DFT results

formula, space group, system, lab value, theory, remark, result
PbBrF, Pnma, -, -, revTPSS, -, ρ 7.24 g/cm³
CuAgAsP3, P21/c, "temperature: 600, bands: hse06, carriers: holes, doping: 19", -, "AMSET without the carriers' screening of phonons (r²SCAN's bands fitted to HSE06's, with spin-orbit coupling)", -, hole mobility at 600 K (AMSET) 280 cm²/(V s); AMSET hole mobility along the second-best axis at 600 K 309 cm²/(V s); ratio of POP to total scattering rate for holes in the pristine crystal at T = 600 K 80 %; inverse hole lifetime due to polar phonons in the impurity-free crystal at 600 K 10.7 per ps; AMSET carrier mobility at a p-type doping level of 10¹⁹ cm⁻³ and T = 600 K 156 cm²/(V s); p-type conductivity at p = 10¹⁹ cm⁻³ and 600 K (AMSET) 249 S/cm
Sr4La4Al6HfWO24, C2/m, -, -, r²SCAN, -, bulk modulus 189 GPa
Ca3MgAg3, Cmcm, -, -, GGA-PBEsol, -, mean atomic volume 25.3 Å3/atom
IrPdIn2, P4/mmm, -, -, r²SCAN, -, E_form -0.36 eV per atom
Ni3P, P-3c1, -, Ni3P (I-4): formation enthalpy = -50.2 kcal/mol (298 K), r²SCAN, -, E_form -0.43 eV per atom
Ba2PbTiO6, P4mm, -, -, r²SCAN, -, net spin moment 0.00 μ_B/atom
AgAsS2, Cc, -, -, r²SCAN+rVV10, -, net spin moment 0.00 μ_B/atom
CaMg3BiSb2Te, R-3m, -, -, optB86b-vdW, -, mean atomic volume 30.3 Å3/atom
Co2BeSi, Fm-3m, (210) surface, -, r²SCAN, -, vacuum work function 4.64 eV
LiSm3SiSe4S3, P63, -, -, HSE, 4f moments left out, net spin moment 0.00 μ_B/atom
Nb3V3O8, Cm, -, -, r²SCAN+U, -, bulk modulus 161 GPa
Na2Hg7, R-3m, NSP calculation, -, r²SCAN, -, E_form -0.18 eV per atom
(SF3)(BF4), R3, -, -, HSEsol, -, theoretical band gap 8.02 eV
CuZn4O5, I-4, -, -, r²SCAN+U, the magnetic order is undecided, net spin moment 0.10 μ_B/atom
Pt2GaAsS2, P21, -, -, HSE, -, mean atomic volume 17.0 Å3/atom
Zn7Ga24O4N26, Imm2, (010) surface, -, r²SCAN, -, vacuum work function 4.83 eV
LaMoN3, R3c, -, -, r²SCAN, -, bulk modulus 150 GPa
Bi8TiF6, C2/m, -, -, r²SCAN, -, E_form -1.63 eV per atom
Cu2TiO3, Pmmn, -, -, r²SCAN+U+rVV10, -, bulk modulus 67 GPa
CaHf3B8, P6/mmm, (30-31) facet, -, r²SCAN, -, γ_surf 2.79 J/m2
RePtBe4, F-43m, -, -, r²SCAN, the magnetic order is undecided, largest atomic magnetic moment 0.22 μ_B; net magnetization 0.07 T; abs(P(E_F)) 11 %; FM stabilisation energy against the most favourable competing order 2 meV per magnetic atom
RhTaO4, I41md, temperature: 300, -, r²SCAN, -, c-axis lattice thermal conductivity at room temperature from the Boltzmann transport equation with r2SCAN 14.92 W/(m·K)
CaCo4Sn2Sb10, P1, -, -, r²SCAN+rVV10, -, mean atomic volume 22.0 Å3/atom
ZnBeS2, I-42d, "temperature: 300, grain: 20", -, r²SCAN, -, "lattice thermal conductivity along the most conductive direction at room temperature (BTE, r2SCAN) 21.13 W/(m·K); isotropic average of the lattice thermal conductivity tensor at room temperature without isotopic disorder (phonon Boltzmann equation, r2SCAN meta-GGA) 22.14 W/(m·K); r2SCAN BTE 4ph share of heat-carrying phonon scattering at room temperature 7.4 %; phonon MFP at 50% of cumulative κ_L at room temperature from the Boltzmann transport equation with r2SCAN 245.1 nm; lattice thermal conductivity κ_a at room temperature from r2SCAN BTE calculations 21.13 W/(m·K); κ_ph(300 K) parallel to b from the Peierls–Boltzmann equation at the r²SCAN level 21.13 W/(m·K)"
spinel ZnRh2O4, -, -, "optical gap = 2.1 eV (absorption onset, p-type)", r²SCAN, -, theoretical band gap 1.37 eV
GaCr12N6, R-3, no spin, -, r²SCAN, -, E_form -0.19 eV per atom
rock-salt TaC, -, -, "bulk modulus = 283 GPa (rock salt, single crystal, from measured single-crystal elastic constants)", r²SCAN, -, bulk modulus 341 GPa
MgZr(BO3)2, R-3, -, -, DD-RSH-CAM with spin-orbit coupling, -, theoretical E_g^dir − E_g (DD-RSH-CAM) 0.12 eV
TlLaSe2, Fd-3m, "temperature: 600, bands: hse06, carriers: holes, doping: 19", -, phonons at Γ and the response to a field (r²SCAN+rVV10), -, static permittivity entered in the AMSET transport calculation 19.2; effective polar optical phonon energy 20 meV
ScSbS3, Pnma, (001) surface, -, r²SCAN, -, γ_surf 0.10 J/m2
Sc2IrAl, F-43m, -, -, r²SCAN, -, rigidity modulus 56 GPa; tensile modulus 148 GPa